DFT results

Formula  System  Functional  Remark  Result
one Cl atom on free-standing graphene with a single C vacancy whose 3 rim atoms are replaced by N  -  r2SCAN+rVV10  bonds of the sheet break open; the atom probably desorbs more easily than it passes  ZPE correction to the sheet-crossing activation energy from the adsorbed state 0.02 eV
one H atom on free-standing monolayer h-BN with a 21.8° tilt boundary of pentagons and heptagons, with B-B bonds  the relaxed defect's two sides differ, and one is called the upper  r2SCAN+rVV10  the atom probably desorbs more easily than it passes  zero-point correction to the barrier to pass through the sheet from where it lands (from above) 0.06 eV
single H atom with free-standing graphene containing one Stone-Wales defect  -  r2SCAN+rVV10  bonds of the sheet break open; the atom probably desorbs more easily than it passes  ZPE correction to the sheet-crossing activation energy from the adsorbed state -0.01 eV
one Si atom on isolated single-layer h-BN with a tetravacancy of one N and its three neighbours, functionalized with 6 H atoms, one on each rim atom  -  r2SCAN+rVV10  the atom probably desorbs more easily than it passes; assumes that the spin changes freely  ZPE correction to the sheet-crossing activation energy from the adsorbed state 0.01 eV